Computed values

a-HfO$_{2}$ functionalized with OH at 6.7 groups/nm², surface Hf atom (bonded to 6 O, and to N of the adsorbate; 3.2 Å below the adsorbate-free surface's top heavy atom) beside intact adsorbed NH3, coverage 0.84 per nm² | PBEsol ΔSCF on r2SCAN+rVV10 geometries (remark: its lab check passed, but had no case like this; one small patch, and a learned potential made the glass; its calibration, in a metal, may not carry over; less sure for a transition metal in a compound) | E$_{B}$(Hf 4f7/2) (adsorbate-free surface E$_{vac}$ = 0, calibrated to one experimental line): 20.41 eV